DFT results

formula	case	method	spin density integrated over the atom's Voronoi cell [electrons]	l = 0 projected spin population in the atom's PAW sphere [electrons]	site-projected net spin of p character (PAW sphere) [electrons]
diamond cubic Si	(B_Si–Mn_i) defect complex, charge 0, spin 2, about Cs symmetry, nucleus: Si with 4 Si at 2.35 to 2.47 Å and 1 Mn at 2.41 Å, 2.41 Å from the atom with the most spin	hybrid DFT (HSE06)	0.053	-0.005	0.018